Computed values

| crystal | case | theory | remark | result |
|---|---|---|---|---|
| missing Ge atom close to the HfO2/Ge(001) heterointerface | HfO2/Ge(001) interface 1 at the upper face of the Ge, 1.8 Å deep in Ge, site with Ge coordination number 4 | HSE | one site in one model; the defect moves or rebonds away from this site; includes a wider rearrangement of the stack; this method missed its lab check | effective electron correlation energy, U_eff, of the defect in charge state +3 0.07 eV |
| a-In-Ga-O (In:Ga = 1:5) containing an O_i defect | at a site where it rests at charge 0 as a peroxide ion, with O bonded to Ga at 1.86 Å, Ga at 2.35 Å, and O bonded to Ga at 2.04 Å, Ga at 2.19 Å, In at 2.32 Å | HISS | a learned potential made the glass; not checked against measurements, and a related check on crystals missed; a single hole may be bound too weakly; one site in one model; includes a lasting rearrangement of the glass | U_eff -0.99 eV |
| O vacancy near the interface of SiO2 on polar Al0.25Ga0.75N surfaces | within amorphous SiO2, 1.0 Å from interface 1 (Al0.25Ga0.75N (0001), metal face, against SiO2), site bound to 1 Al + 1 Si | HISS | one site in one model; includes a wider rearrangement of the stack; the same calculation in HSE06 missed its lab check | effective electron correlation energy, U_eff, of the defect in charge state +1 -0.77 eV |
| a-In-Ga-O (In:Ga = 2:1) containing an O_i defect | where the defect of charge 0 is a peroxide species, first O coordinated to Ga at 1.92 Å and In at 2.18 Å, second to In at 2.15 and 2.26 Å | HISS | a learned potential made the glass; not checked against measurements, and a related check on crystals missed; a single hole may be bound too weakly; one site in one model | U_eff -1.03 eV |
| single O vacancy in the near-interface region of an amorphous SiO2/(-201)-oriented β-Ga2O3 structure | 3.0 Å into the β-Ga2O3 layer from interface 2, site with 4 gallium neighbours | HISS | one site in one model; the same calculation in HSE06 missed its lab check | effective electron correlation energy, U_eff, of the defect in charge state 0 1.84 eV |
| interstitial oxygen near the interface between amorphous Al2O3 and the underlying amorphous In3GaZn2O8 | a-In3GaZn2O8, 2.6 Å from interface 2, bonding 1 O + 1 Zn (charge +1) / 1 Ga + 1 In + 1 Zn (charge -2) | TASK | one site in one model; not converged with the cell's size; its depth differs with its charge; the same calculation in HSE06 missed its lab check | effective electron correlation energy, U_eff, of the defect in charge state 0 0.70 eV |
| N_O in amorphous In-Ga-Zn-O (In:Ga:Zn = 1:2:1) | mean of the values at the individual sites | DD-PBE0 | a learned potential made the glass; not checked against measurements, and a related check on crystals missed; a single hole may be bound too weakly | U_eff 0.10 eV |
| interstitial H near the interface of amorphous ZrO2 on amorphous Al2O3 | 1.9 Å into the amorphous ZrO2 from interface 2, bonded to 1 O at charge +1, bonded to 2 Zr at charge -1 | r²SCAN | one site in one model; the H stays a proton, with its electrons on the stack's own atoms; the same calculation in HSE06 missed its lab check | effective electron correlation energy, U_eff, of the defect in charge state 0 -0.76 eV |
| V_As close to the interface of Al2O3 and As-terminated GaAs(001) | 3.6 Å into the GaAs from interface 1, the upper As-terminated (001) face of GaAs against Al2O3, at a site bonded to 4 Ga | HSE | one site in one model; the defect moves or rebonds away from this site; not converged with the cell's size; this method missed its lab check | effective electron correlation energy, U_eff, of the defect in charge state -1 0.78 eV; effective electron correlation energy, U_eff, of the defect in charge state -2 -0.30 eV |
| single silicon vacancy near the boundary between SiO2 and (110) Si0.75Ge0.25 epitaxially strained to Si | Si0.75Ge0.25 side of interface 2, d = 0.8 Å, NN = 1 O + 3 Si | HISS | one site in one model; includes a wider rearrangement of the stack; its rebonding leaves an atom further out short of a bond; not converged with the cell's size; the same calculation in HSE06 missed its lab check | effective electron correlation energy, U_eff, of the defect in charge state +1 -0.26 eV; effective electron correlation energy, U_eff, of the defect in charge state 0 1.75 eV |
| Al vacancy near the interface of pseudomorphic Al0.5Ga0.5N on GaN(0001) | Al0.5Ga0.5N side, 4.1 Å from interface 1, adjacent GaN (0001) with Ga polarity, 4 N bonded site | TASK | one site in one model; the defect moves or rebonds away from this site; not converged with the cell's size; a broken-symmetry spin state; the same calculation in HSE06 missed its lab check | effective electron correlation energy, U_eff, of the defect in charge state +2 -0.76 eV |
| O_i close to the Si(111)–SiO2 boundary | 5.6 Å from interface 2 in a-SiO2, bonded to 2 Si for q = 0 and to 2 Si for q = -2 | HSE | one site in one model; the defect moves or rebonds away from this site; its depth differs with its charge; this method missed its lab check | effective electron correlation energy, U_eff, of the defect in charge state -1 -0.41 eV |